Computed values

When Ba2TaNbO6 (space group Fm-3m) is calculated with r²SCAN, the total DOS at the Fermi energy calculated with SOC is 0.28 per eV per atom.

When Pt4BiP (space group C2/m) is calculated with r²SCAN, the total DOS at the Fermi energy calculated with SOC is 0.39 per eV per atom.

When Y₆SnP₂Se₃ (space group C2/m) is calculated with r²SCAN, the total DOS at the Fermi energy calculated with SOC is 0.32 per eV per atom.

We ran r²SCAN on Pt₇GaGe₂ (space group I4/mmm) and found that its total DOS at the Fermi energy calculated with SOC is 0.44 per eV per atom.

We ran r²SCAN on Y₃Pt₂Zn₃ (space group P6̄2m) and found that its total DOS at the Fermi energy calculated with SOC is 0.61 per eV per atom and its E_coh with spin-orbit coupling is 4.16 eV atom⁻¹.

When CuAg₄Au₄ (space group I4/mmm) is calculated with r²SCAN, the total DOS at the Fermi energy calculated with SOC is 0.25 per eV per atom.

We ran r²SCAN on NiSn₄ (space group Fddd) and found that its total DOS at the Fermi energy calculated with SOC is 0.43 per eV per atom.

When HgZrS2 (space group P2/m) is calculated with r2SCAN+rVV10, the total DOS at the Fermi energy calculated with SOC is 0.22 per eV per atom.

When CuAu₄Zn₂Al (space group R3̄m) is calculated with r²SCAN, the total DOS at the Fermi energy calculated with SOC is 0.25 per eV per atom.

We ran r²SCAN on PtIn₃Ga₃Ge₂ (space group P6̄2m) and found that its total DOS at the Fermi energy calculated with SOC is 0.39 per eV per atom.

When HfTiSbAs (space group P6₃mc) is calculated with r²SCAN, the total DOS at the Fermi energy calculated with SOC is 0.31 per eV per atom.

We ran r²SCAN on Mg2Ir3Zn (space group P63/mmc) and found that its total DOS at the Fermi energy calculated with SOC is 0.72 per eV per atom and its E_coh with spin-orbit coupling is 4.30 eV atom⁻¹.

When MoPd₄Pt₃ (space group Pmmn) is calculated with r²SCAN, the total DOS at the Fermi energy calculated with SOC is 0.90 per eV per atom.

When Cr₂IrB₂ (space group Pnnm) is calculated with r²SCAN, the total DOS at the Fermi energy calculated with SOC is 0.41 per eV per atom and the E_coh with spin-orbit coupling is 5.50 eV atom⁻¹.

We ran r2SCAN+rVV10 on MgIn5Te8 (space group C2) and found that its total DOS at the Fermi energy calculated with SOC is 0.29 per eV per atom.

When Hf3Ti2Ga3 (space group P63/mcm) is calculated with r²SCAN, the total DOS at the Fermi energy calculated with SOC is 0.56 per eV per atom.

We ran r²SCAN on Cu₅Au₄ (space group P1̄) and found that its total DOS at the Fermi energy calculated with SOC is 0.29 per eV per atom.

We ran r2SCAN+rVV10 on AuGeSe₃ (space group C2/m) and found that its total DOS at the Fermi energy calculated with SOC is 0.40 per eV per atom.

When Sc₅Ni₄Pt (space group P4/mmm) is calculated with r²SCAN, the total DOS at the Fermi energy calculated with SOC is 0.63 per eV per atom and the E_coh with spin-orbit coupling is 4.97 eV atom⁻¹.

We ran r²SCAN on FeNi2Pt3 (space group Cmmm) and found that its total DOS at the Fermi energy calculated with SOC is 0.78 per eV per atom and its E_coh with spin-orbit coupling is 5.08 eV atom⁻¹.

We ran r²SCAN on CoPt₅Sb (space group P4/mmm) and found that its total DOS at the Fermi energy calculated with SOC is 0.47 per eV per atom.

We ran r²SCAN on Ir₅Ga₂Si (space group Pbam) and found that its total DOS at the Fermi energy calculated with SOC is 0.31 per eV per atom.

We ran r²SCAN on RbAu₂Tl₂ (space group C2/m) and found that its total DOS at the Fermi energy calculated with SOC is 0.38 per eV per atom.

We ran r²SCAN on Mg₃IrIn₃Ge₂ (space group P6̄2m) and found that its total DOS at the Fermi energy calculated with SOC is 0.35 per eV per atom.